Task: estimate the PBE0-D3(BJ)//ωB97X-D3(BJ) result for the gas-phase dissociative electron attachment e⁻ + GeMe3(acac) → GeMe3 + acac⁻ (acac: acetylacetonato) (remark: not checked against measurements).
Answer: thermochemical threshold energy at 0 K 0.52 eV